{"compound": "rhombohedral BaO3Ti", "system": "Cu replacing Ti (Cu_Ti), 1 in every 9 substituted", "method": "PBEsol+DMFT", "largest screened d-shell local moment in the paramagnetic phase [μB]": 0.420, "largest instantaneous d-electron local moment [μB]": 0.941}
{"compound": "AlAuCa", "space_group": "P-62m", "method": "HSE", "remark": "doubtful: it includes the strain energy of another functional's geometry", "formation energy from the elements [eV per atom]": -0.6}
{"compound": "MnCo3", "space_group": "P-6m2", "method": "GGA-PBEsol", "remark": "doubtful", "formation energy from the elements [eV per atom]": 0.0}
{"compound": "As3B8P5", "space_group": "Cm", "method": "r²SCAN", "formation energy from the elements [eV per atom]": -0.3}
{"compound": "CaMg6VO8", "space_group": "P4/mmm", "system": "neutral O vacancy (next to 5 Mg and 1 V), 32-atom cell", "method": "r²SCAN", "calculated max. energy gap near EF [eV]": 1.491, "calculated energy of the lowest unoccupied state relative to the highest occupied state [eV]": 1.199}
{"compound": "AsLiSSe(010)", "space_group": "Cm", "system": "13.2 Å thick", "method": "optB88-vdW", "remark": "doubtful: it includes the strain energy of another functional's geometry", "surface energy per unit area [J/m^2]": 0.3}
{"compound": "GdO3Ti(001)", "space_group": "Pnma", "system": "5.3 Å thick", "method": "GGA-PBEsol", "density of electronic states g(E) within roughly 0.2 eV on either side of the Fermi level [states/eV per atom]": 0.521, "spin polarization ratio near the Fermi energy [%]": -52.72, "max. atomic spin moment ms [μB]": 6.715}
{"compound": "AgSn2Sb", "space_group": "R-3m", "system": "(11-20) surface, 6.3 Å film", "method": "DFT-LDA", "remark": "doubtful: the cell's symmetry or starting geometry may have kept it from a lower structure", "E_vac − EF [eV]": 4.4}
{"compound": "Rb2Li2PbO4", "space_group": "C2/m", "system": "(010) surface, 3.4 Å film", "method": "DFT-LDA", "remark": "doubtful: it includes the strain energy of another functional's geometry", "surface energy per unit area [J/m^2]": 0.8}
{"compound": "ordered Sb2Se1.5Te1.5(010)", "space_group": "Immm", "system": "9.1 Å thick", "method": "DFT-LDA", "density of electronic states g(E) within roughly 0.2 eV on either side of the Fermi level [states/eV per atom]": 0.484}
{"compound": "As2W", "space_group": "C2/m", "method": "TM", "density of electronic states g(E) within roughly 0.4 eV on either side of the Fermi level [states/eV per atom]": 0.402}
{"compound": "Cl6Rb2Re(111)", "space_group": "Fm-3m", "system": "23.0 Å thick", "method": "HSEsol", "remark": "not the ground state; doubtful: it includes the strain energy of another functional's geometry", "surface energy per unit area [J/m^2]": 0.1}
{"compound": "SiTe", "space_group": "C2", "system": "sheet, 3 layers", "method": "DFT-LDA", "ionisation energy [eV]": 4.1}
{"compound": "BaPdAg2", "space_group": "R-3m", "system": "(10-10) surface, 8.0 Å film", "method": "r²SCAN", "remark": "doubtful: the cells may differ in a second way, such as a distortion that only some of them made, so their differences needn't come from the stated change", "surface energy per unit area [J/m^2]": 0.8}
{"compound": "HfZrFe4", "space_group": "F-43m", "system": "neutral Hf vacancy, 24-atom cell", "method": "r²SCAN", "density of electronic states g(E) within roughly 0.4 eV on either side of the Fermi level [states/eV per atom]": 0.633, "spin polarization ratio near the Fermi energy [%]": -31.14, "net spin magnetisation per cell [μB]": 27.81, "max. atomic spin moment ms [μB]": 2.464}
{"compound": "HfN6Nb2Ti3", "space_group": "P4/mmm", "system": "Zr replacing Hf (Zr_Hf), 1 in every 4 substituted", "method": "BEEF-vdW", "remark": "doubtful: it includes the strain energy of another functional's geometry", "substitution energy E_sub [eV]": 0.1}
{"compound": "Al5In3N6P2", "space_group": "P3m1", "system": "neutral Al-on-In antisite (Al_In) (site 2 of 3), 64-atom supercell, elemental reference states", "method": "GGA-PBEsol", "defect formation energy [eV]": -2.8}
{"compound": "Mg2O3Zn(010)", "space_group": "Cmmm", "system": "19.1 Å thick", "method": "r2SCAN-L", "calculated lowest direct band-gap energy E_dir [eV]": 3.290}
{"compound": "PdCu2", "space_group": "I4/mmm", "method": "r²SCAN", "lattice parameter a [angstrom]": 2.920, "unit-cell edge length c [angstrom]": 8.881, "theoretical density [g/cc]": 10.24, "average nearest-neighbor distance ⟨dNN⟩ [angstrom]": 2.496, "smallest interatomic separation [angstrom]": 2.449}
{"compound": "GeMnSc(10-10)", "space_group": "P-62m", "system": "16.9 Å thick", "method": "GGA-PBEsol", "density of electronic states g(E) within roughly 0.2 eV on either side of the Fermi level [states/eV per atom]": 0.663, "spin polarization ratio near the Fermi energy [%]": -13.46, "max. atomic spin moment ms [μB]": 2.776}
{"compound": "Rb(001)", "space_group": "I4/mmm", "system": "16.0 Å thick", "method": "r2SCAN+SOC", "remark": "doubtful", "density of electronic states g(E) within roughly 0.2 eV on either side of the Fermi level [states/eV per atom]": 1.008}
{"compound": "Cu2Ni5Ti(100)", "space_group": "I4/mmm", "system": "3.6 Å thick", "method": "MACE-MPA-0 (machine-learned potential)", "surface energy per unit area [J/m^2]": 2.0}
{"compound": "AgScYZn", "space_group": "F-43m", "method": "r²SCAN", "density of electronic states g(E) within roughly 0.2 eV on either side of the Fermi level [states/eV per atom]": 0.729, "average vF [10⁵ m/s]": 4.282}
{"compound": "BeHg5Te6(010)", "space_group": "Cm", "system": "6.7 Å thick", "method": "HSEsol", "calculated Eg [eV]": 1.7}